Computed values

crystal & space group & system & functional & remark & result & measured \\
\hline
rhombohedral PtSnI$_6$(2$\bar{1}$$\bar{1}$6) slab & No. 148 & - & r2SCAN+rVV10 & - & surface energy 0.27 J/m2 & - \\
Ga32As31 & P-43m & (100) surface & r2SCAN+rVV10 & - & surface energy 1.03 J/m2 & - \\
orthorhombic Zr$_2$Ti$_{19}$Al$_{39}$(101) slab & No. 47 & - & r2SCAN & - & surface energy 1.95 J/m2 & - \\
trigonal BaZr$_{27}$Bi$_{18}$N$_{18}$(0001) slab & No. 156 & - & r2SCAN & - & surface energy 0.17 J/m2 & - \\
triclinic Au$_5$RuSb$_5$BrF$_{36}$ & No. 2 & - & HSE06 & - & computed band gap 1.60 eV & - \\
monoclinic Ca$_2$BiI & No. 15 & - & HSE06 & - & computed band gap 1.56 eV & - \\
trigonal Mo$_2$Al$_3$Si & No. 151 & - & r2SCAN & - & magnetic moment 0.00 μB/atom & - \\
tetragonal PtTi$_4$O$_{10}$ & No. 88 & - & HSE06 & - & computed band gap 3.03 eV & - \\
cubic Pt$_7$Ge(110) slab & No. 225 & - & r2SCAN & - & surface energy 1.60 J/m2 & - \\
orthorhombic SiAsSe(100) slab & No. 52 & against: water & band alignment (HSE06, as a correction to r2SCAN+rVV10) & - & margin for making hydrogen at pH 7 by HSE06 0.83 eV; margin for making oxygen at pH 7 by HSE06 0.67 eV; limiting margin for splitting neutral water by HSE06 at the most stable face 0.67 eV & - \\
tetragonal ZrSiSe (zirconium silicon selenide) & No. 139 & - & r2SCAN+rVV10 & - & bulk modulus 62 GPa & ZrSiSe (tetragonal P4/nmm): bulk modulus = 80 GPa (298 K, Birch-Murnaghan fit, B0' = 16, high-pressure synchrotron XRD) \\
In7HfV7O28(CO4) & Cm & - & r2SCANh & - & volume 13.0 Å³/atom & - \\
potassium permanganate & Pnma, #62 & - & r2SCAN+rVV10 & - & magnetic moment 0.00 μB/atom & - \\
orthorhombic Cs$_3$Pd$_4$Sn$_2$ & No. 69 & - & r2SCAN+rVV10 & the magnetic order is undecided & magnetic moment 0.07 μB/atom & - \\
trigonal WPt$_3$ & No. 164 & - & r2SCAN & - & magnetic moment 0.00 μB/atom & - \\
CrSi2-type niobium digermanide & - & - & r2SCAN & - & shear modulus 117 GPa; Young's modulus 280 GPa & - \\
Co3Cu4 & I4/mmm & (001) surface, slab: large & r2SCAN & - & adsorption energy of C by r2SCAN 2.36 eV; adsorption energy of O by r2SCAN 0.21 eV; adsorption energy of C less that of O by r2SCAN 2.16 eV & - \\
tetragonal ZrBi$_3$ & No. 140 & - & r2SCAN+D4 & - & bulk modulus 61 GPa & - \\
tetragonal Ba$_3$SrTi$_4$O$_{12}$ & No. 107 & - & HSE06 & - & computed band gap with spin-orbit coupling 3.32 eV & - \\
monoclinic CaSc$_4$O$_6$ & No. 12 & - & r2SCAN & - & formation energy -3.48 eV/atom & - \\
CaAu2HfO4 & P2/m & - & r2SCAN & - & formation energy -2.25 eV/atom & - \\
trigonal Ti$_2$CoRu$_2$Si & No. 164 & - & r2SCAN & - & shear modulus 93 GPa; Young's modulus 246 GPa & - \\
cubic NaCd$_{26}$Se$_{26}$At & No. 216 & - & HSEsol & - & magnetic moment 0.00 μB/atom & - \\
triclinic Sr$_4$OsN$_4$ & No. 2 & - & r2SCAN & - & formation energy -0.59 eV/atom & - \\
cubic Zr$_4$Ni$_4$Sn$_3$Sb & No. 215 & - & r2SCAN+rVV10 & - & magnetic moment 0.00 μB/atom & - \\
trigonal In$_2$HfN$_2$ & No. 164 & - & r2SCAN & - & bulk modulus 50 GPa & - \\
Mg3Be4Te7 & P21 & carriers: holes & HSE06 with spin-orbit coupling where it matters, at 300 K & - & density-of-states mass of the holes in HSE06 0.56 mₑ & - \\
orthorhombic Ta$_5$O$_{11}$Cl$_2$ & No. 38 & scheme: MBD-FI, parts: layers & HSE06 without dispersion (on r2SCAN+D4's structures) & - & exfoliation energy in HSE06 without a dispersion term -1.0 meV/Å² & - \\
trigonal Cd$_2$SCl$_2$(0001) slab & No. 164 & - & band alignment in G0W0 (on r2SCAN's bands) & - & ionisation energy by G0W0 at the most stable face 8.02 eV; electron affinity by G0W0 4.52 eV & - \\
rhombohedral CaPb$_2$Y$_7$Bi$_6$Te$_{24}$(0001) slab & No. 160 & - & r2SCAN+rVV10 & - & surface energy 0.14 J/m2 & - \\
rhombohedral Mg$_2$V$_4$B$_9$ & No. 166 & - & r2SCAN & - & energy above competing phases 26 meV/atom; states at Fermi level 0.41 per eV per atom & - \\
cubic Ge$_{20}$Si$_3$ & No. 223 & - & HSE06 & - & computed band gap 1.77 eV & - \\